formula & symmetry & case & theory & remark & E_rel (reference: Cm ordering, 44% unlike pairs) [meV per atom] \\
\hline
monoclinic GaAl2N3 & Cm & Cm order with 39% unlike pairs & PBEsol & doubtful: it includes the strain energy of another functional's geometry & -0.315 \\